r²SCAN gives 2H-CuInO2 (space group P63/mmc) (+2.4% shear strain between [11-20] and [0001]) a strain-induced change in total energy of 0.458 meV atom⁻¹ and a shearing stress of 0.452 GPa.

r²SCAN gives ScIn₂N₃ (space group #36) (+0.5% uniaxial strain along [001]) a strain-induced change in total energy of 0.121 meV atom⁻¹ and a uniaxial stress σ (positive in tension) of 0.627 GPa.

GGA-PBE gives GaAl₂Sb₂As (space group #44) (+1% biaxial strain in the (001) plane) a strain-induced change in total energy of 1.337 meV atom⁻¹ and a mean in-plane stress σ∥ (positive = tensile) of 0.825 GPa.

GFN1-xTB (tight binding) gives Sn2Si7C (space group P1) (+2.4% biaxial strain in the (001) plane, other dimensions held) a strain-induced change in total energy of 7.218 meV atom⁻¹ and a mean in-plane stress σ∥ (positive = tensile) of 2.084 GPa.

PET-OMat-S (machine-learned potential) predicts that Cd₄Hg₂SSe₅ (space group #156) (+1% uniaxial strain along [0001]) has a strain-induced change in total energy of 0.534 meV atom⁻¹ and a uniaxial stress σ (positive in tension) of 0.572 GPa.

PET-OMat-S (machine-learned potential) gives KAs₄O₆I (space group #191) (+1.5% biaxial strain in the (0001) plane, other dimensions held) a strain-induced change in total energy of 4.496 meV atom⁻¹ and a mean in-plane stress σ∥ (positive = tensile) of 2.319 GPa.

GGA-PBEsol gives In2Al3As5 (space group I-4m2) (+2.25% shear strain between [100] and [001]) a strain-induced change in total energy of 1.710 meV atom⁻¹ and a shearing stress of 0.980 GPa.

GGA-PBEsol predicts that GaAl₂ (space group #164) (+2.4% biaxial strain in the (0001) plane) (remark: doubtful) has a strain-induced change in total energy of 5.070 meV atom⁻¹.

PET-OMat-S (machine-learned potential) gives TaWC₂ (space group #166) (+1.6% uniaxial strain along [1-100], other dimensions held) a strain-induced change in total energy of 4.946 meV atom⁻¹ and a uniaxial stress σ (positive in tension) of 8.766 GPa.

WC predicts that GeSiS4 (space group I-4) (+3.6% uniaxial strain along [110]) has a strain-induced change in total energy of 1.669 meV atom⁻¹ and a uniaxial stress σ (positive in tension) of 0.641 GPa.

rev-vdW-DF2 gives PtMoTe₄ (space group #187) (-1% biaxial strain in the (0001) plane) (remark: doubtful) a strain-induced change in total energy of 1.238 meV atom⁻¹.

r²SCAN predicts that ordered Ba₀.₇₅Sr₀.₂₅O (space group #221) (+2.25% shear strain between [110] and [001]) has a strain-induced change in total energy of 1.222 meV atom⁻¹ and a shearing stress of 0.854 GPa.

PET-MAD-S 1.6 (machine-learned potential) predicts that Li₄AlTaO₆ (space group #38) (+3% biaxial strain in the (100) plane) has a strain-induced change in total energy of 7.269 meV atom⁻¹ and a mean in-plane stress σ∥ (positive = tensile) of 3.493 GPa.

PET-OMAD-S+D3(BJ) (machine-learned potential) predicts that Ga2ScAlO6 (space group P1) (+1% biaxial strain in the (100) plane) has a strain-induced change in total energy of 1.451 meV atom⁻¹ and a mean in-plane stress σ∥ (positive = tensile) of 2.171 GPa.

r²SCAN gives indium oxide (space group #152) (+1% biaxial strain in the (11-20) plane, other dimensions held) a strain-induced change in total energy of 2.380 meV atom⁻¹ and a mean in-plane stress σ∥ (positive = tensile) of 3.535 GPa.

Tersoff (force field) gives SiO2 (space group Fd-3m) (+1% biaxial strain in the (111) plane) a strain-induced change in total energy of 2.022 meV atom⁻¹ and a mean in-plane stress σ∥ (positive = tensile) of 1.782 GPa.

MACE-MPA-0 (machine-learned potential) predicts that InGa₄AlN₆ (space group #8) (+1% uniaxial strain along [100]) has a strain-induced change in total energy of 0.904 meV atom⁻¹ and a uniaxial stress σ (positive in tension) of 2.388 GPa.

vdW-DF gives 2H graphite (carbon) (+3% biaxial strain in the (0001) plane) a strain-induced change in total energy of 54.59 meV atom⁻¹ and a mean in-plane stress σ∥ (positive = tensile) of 29.05 GPa.

GGA-PBE predicts that Ba₂SrTi₃O₉ (space group #8) (-0.5% biaxial strain in the (001) plane) has a strain-induced change in total energy of 0.669 meV atom⁻¹ and a mean in-plane stress σ∥ (positive = tensile) of -1.349 GPa.

GGA-PBE predicts that BeY3PS4 (space group P-43m) (-4.5% biaxial strain in the (001) plane) has a strain-induced change in total energy of 31.02 meV atom⁻¹ and a mean in-plane stress σ∥ (positive = tensile) of -4.996 GPa.

GGA-PBEsol predicts that PdNiSi₂ (space group #26) (-1.6% uniaxial strain along [100]) (remark: doubtful) has a strain-induced change in total energy of 1.180 meV atom⁻¹.

GFN1-xTB (tight binding) gives cooperite (platinum(II) sulfide) (+1% biaxial strain in the (001) plane) (remark: doubtful: it relaxed to a cell whose proportions differ from the given one's by over 8%) a strain-induced change in total energy of 0.887 meV atom⁻¹ and a mean in-plane stress σ∥ (positive = tensile) of 0.796 GPa.

GGA-PBEsol predicts that AuTe₂I (space group #51) (-1.6% uniaxial strain along [010]) has a strain-induced change in total energy of 1.810 meV atom⁻¹ and a uniaxial stress σ (positive in tension) of -1.253 GPa.

PET-MAD-S 1.6 (machine-learned potential) predicts that aluminum nitride (-0.8% biaxial strain in the (10-10) plane) has a strain-induced change in total energy of 1.670 meV atom⁻¹ and a mean in-plane stress σ∥ (positive = tensile) of -3.261 GPa.

GGA-PBEsol gives defect chalcopyrite cadmium gallium telluride (+1.5% uniaxial strain along [001], other dimensions held) a strain-induced change in total energy of 0.962 meV atom⁻¹ and a uniaxial stress σ (positive in tension) of 0.713 GPa.

LDA gives Bi₃SbSe₃Te₃ (space group #8) (+1% biaxial strain in the (001) plane) a strain-induced change in total energy of 1.163 meV atom⁻¹ and a mean in-plane stress σ∥ (positive = tensile) of 0.612 GPa.

PBE+D3(BJ) predicts that ordered Hf₀.₅Zr₀.₅SSe (space group #164) (-1% biaxial strain in the (0001) plane) has a strain-induced change in total energy of 1.878 meV atom⁻¹ and a mean in-plane stress σ∥ (positive = tensile) of -1.117 GPa.

PET-MAD-S 1.6 (machine-learned potential) predicts that zinc germanium nitride (space group #14) (-1% uniaxial strain along [100]) has a strain-induced change in total energy of 0.700 meV atom⁻¹ and a uniaxial stress σ (positive in tension) of -1.872 GPa.

rigid-ion Morse (force field) predicts that hexagonal gadolinium oxide (space group #164) (-4.5% uniaxial strain along [1-100]) has a strain-induced change in total energy of -5.316 meV atom⁻¹ and a uniaxial stress σ (positive in tension) of 0.638 GPa.

PET-OMat-S (machine-learned potential) gives MnFe₂Pd₃Ni₆ (space group #25) (+0.8% biaxial strain in the (001) plane) a strain-induced change in total energy of 1.050 meV atom⁻¹ and a mean in-plane stress σ∥ (positive = tensile) of 1.667 GPa.

MACE-MPA-0 (machine-learned potential) gives CoPd₂NiGe₄ (space group #6) (-0.5% biaxial strain in the (001) plane) a strain-induced change in total energy of 0.406 meV atom⁻¹ and a mean in-plane stress σ∥ (positive = tensile) of -0.877 GPa.

MACE-MPA-0 (machine-learned potential) predicts that LuYNi₂In (space group #38) (+3% biaxial strain in the (100) plane) has a strain-induced change in total energy of 12.16 meV atom⁻¹ and a mean in-plane stress σ∥ (positive = tensile) of 3.124 GPa.